When the He + O system (two neutral atoms in free space) (lowest electronic state found) is calculated with scalar-relativistic r2SCAN, the ε_HOMO(R = 2 Å) is -7.84 eV, the ε_HOMO(R = 2.2 Å) is -7.86 eV and the ε_HOMO(R = 2.4 Å) is -7.88 eV.

When heavily tungsten-doped SnO2 (P42/mnm) with 3.12% tin-site substitution (8.6×10²⁰ cm⁻³) (periodic array of neutral dopants, at the undoped r2SCAN lattice, no spin-orbit coupling) is calculated with LAK on r2SCAN geometries (remark: not checked against measurements), the magnetic moment per dopant atom is 1.04 μ_B, the magnetic moment of the tungsten atom is 0.83 μ_B and the magnetic moment μ_NN on the neighbors of W is -0.05 μ_B.

When the gas-phase ion-pair formation e⁻ + BMe2(OH) → BMe2⁺ + OH⁻ + e⁻ is calculated with r2SCAN-D4//ωB97X-D3(BJ) (remark: not checked against measurements), the E_th (thermochemical, 0 K) is 10.61 eV.

We ran r2SCAN ΔSCF on the Hf_Ga defect in indium gallium zinc oxide InGaZnO4 (P2/m) (Ga and Zn ordered in rows, charge +1, atom: O with 1 Ga at 1.90 Å, 2 Zn at 2.04 Å and 1 Hf at 2.18 Å, 2.2 Å from the defect) (remark: such values missed their lab check) and found that its O 1s BE shift referenced to the same crystallographic site in the pristine host is 0.79 eV, its O 1s binding energy minus its site-averaged value in the defect-free lattice is 0.87 eV, its initial-state contribution to the O 1s core-level shift relative to the same site in the perfect crystal is 0.75 eV and its final-state relaxation contribution to the O 1s BE shift from the perfect-lattice value at the same site is 0.04 eV.

We ran scalar-relativistic PBE0 on the N + O system (two neutral atoms in free space) (lowest electronic state found, head-on collision, by centre-of-mass energy) (remark: not checked against measurements) and found that its distance of closest approach r_0 at E = 1000 eV is 0.2326 Å and its distance of closest approach r_0 at E = 3000 eV is 0.1281 Å.

When a surface Cu atom (bonded to 9 Cu, and to C of the adsorbate; 0.1 Å above the adsorbate-free surface's top heavy atom; one of 3 alike) beside intact adsorbed benzaldehyde on uncovered (111) face of copper (coverage 1.14 per nm²) is calculated with RPBE ΔSCF on r2SCAN+rVV10 geometries (remark: its lab check passed, but had no case like this), the BE(Cu 2p3/2) relative to the Fermi edge with single-line experimental calibration is 932.88 eV and the ΔE_B(Cu 2p3/2) relative to the substrate line is 0.07 eV.

When a free-standing [2-1-10] NW (diameter 1.27 nm) of Co (P6_3/mmc) (30 atoms per repeat) is calculated with r2SCAN on rescaled PBEsol geometries, the electronic density of states at the Fermi energy, N(E_F) is 0.796 states/(eV atom).

We ran rev-vdW-DF2 on CH2C(C)O* dissociation into CH2* and CCO* on Ru(10-11) (remark: this method missed its lab check) and found that its transition-state energy relative to the adsorbed reactant is 0.67 eV.